First-principles data

| Compound | Symmetry | System | Theory | Remark | Result | experiment |
|---|---|---|---|---|---|---|
| K2HgGeSe4 | I-42m | - | HSE06 | - | calculated smallest valence-to-conduction band gap at the same k-point 2.647 eV; isotropic shear modulus μ (Hill approximation) 10.53 GPa; modulus of elasticity (Hill average) 27.09 GPa; C11 34.56 GPa; C12 12.76 GPa; C13 7.61 GPa | - |
| Ga2BN3 | Imm2 | - | r2SCAN | - | maximum distance from N to its first-shell neighbors 1.940 Å | - |
| RbKCuP | P21/m | - | SevenNet-l3i5 (machine-learned potential) | - | formation enthalpy -0.33 eV atom⁻¹ | - |
| Hf3PdCoAuAl3 | P-6 | - | PET-OMat-S (machine-learned potential) | - | volume per atom 17.2 Å³ per atom | - |
| MgZn2Bi2 | P-3m1 | - | HSE06 | - | calculated energy band gap 0.00 eV | - |
| TaNbAs2 | P3m1 | - | PET-MAD-S 1.6 (machine-learned potential) | without LO-TO splitting | ω_max(Γ) 313 cm-1 | - |
| Y3Co | Cmcm | - | vdW-DF-C09 | - | DOS within ~0.2 eV of E_F 1.387 states/eV per atom | - |
| Ta2TiSi2C5 | P3m1 | P3m1 configuration, 30% heteroatomic pairs | HSE06 | doubtful: it includes the strain energy of another functional's geometry | formation enthalpy -0.07 eV atom⁻¹ | - |
| Y3C | R-3m | at 1.5 GPa | OFR2 | - | DOS within ~0.2 eV of E_F 1.075 states/eV per atom; avg. Fermi velocity v_F 1.849 10⁵ m/s | - |
| Ta3Cr2Mo4 | P-3m1 | uniaxially strained by +0.75% along [1-100] | PBEsol | - | volume per atom 15.2 Å³ per atom | - |
| Hf4CO | Pmmm | - | r2SCAN | - | DOS within ~0.4 eV of E_F 0.407 states/eV per atom; relative energy vs. I41md ordering 11.35 meV atom⁻¹ | - |
| NbGe2 | I4/mmm | +1.5% biaxial strain parallel to (001), zero out-of-plane strain | PBEsol | - | calculated energy band gap 0.00 eV | unstrained NbGe2 (phase not stated): band gap 0 eV (metallic, no gap) |
| ErAlH6 | R-3m | - | HSE06 | doubtful | calculated energy band gap 2.91 eV | - |
| V2CrMn3 | R-3m | - | HSE06 | - | volume per atom 11.5 Å³ per atom | - |
| Ca2MgCu2 | Immm | - | PBEsol | without LO-TO splitting | ω_max(Γ) 223 cm-1 | - |
| Rb3NaAg2Bi2 | Pm | - | PET-OMat-S (machine-learned potential) | - | lowest optical-branch frequency at the BZ center (negative for an imaginary mode) 34.63 cm-1 | - |
| NaRuBiSbO6 | R3 | - | HSE06 | - | calculated energy band gap 0.00 eV | - |
| Ni3Ir | Immm | - | vdW-DF-C09 | doubtful: it includes the strain energy of another functional's geometry | formation enthalpy 0.10 eV atom⁻¹ | - |
| Fe5RhPt2 | I4/mmm | ε_biax = +2% in the (001) plane | PBEsol | - | strain component in the direction normal to (001) -2.474 % | - |
| RuGaCl6 | R-3 | ε_biax = -3% in the (0001) plane | r2SCAN | - | maximum atom-resolved spin moment 0.744 μB; elastic strain energy 9.519 meV atom⁻¹; direction-averaged in-plane stress σ_ip (positive for tension) -2.641 GPa | - |
| In6TaVO8 | Pmm2 | ε_biax = +0.8% in the (001) plane | HSE06 | - | lattice parameter a 5.972 Å; b-axis lattice constant 7.942 Å; c lattice constant 6.742 Å; theoretical density 5.446 g cm⁻³; average distance from each atom to its closest neighbor 2.010 Å; shortest Ta–X distance (X in the first shell) 1.841 Å | - |
| AgIn8Bi2 | C2/m | ε_biax = -3.6% in the (100) plane | r2SCAN | - | DOS within ~0.4 eV of E_F 0.441 states/eV per atom | - |
| AgCNTe | Pnnm | - | HLE17 | - | lowest photon energy hν with α ≥ 10 μm⁻¹ 3.548 eV; R at 589 nm 13.03 %; n at 589 nm 2.130; extinction coefficient at 589 nm 0.000; n at 193 nm 1.379; extinction coefficient at 193 nm 0.761 | - |
| Fe2Pt2Ni7 | C2/m | - | PBEsol | - | magnetic moment per atom 0.94 Bohr magnetons per atom | - |